Within r2SCAN+rVV10, a surface N atom (bonded to 3 Al, and to Al of the adsorbate; 0.1 Å above the adsorbate-free surface's top heavy atom) beside reacted AlMe2(OiPr) (split into C4H10AlO (on Al and N) and CH3 (on Al)) on pristine AlN (101̄0) facet (at a coverage of 0.59/nm²) (remark: other products may be lower) is found to have a minimum bond distance r_min(N–Al) of 1.84 Å, a longest N-Al bond distance of 1.96 Å and a r(N_surf–Al_ads) of 2.15 Å.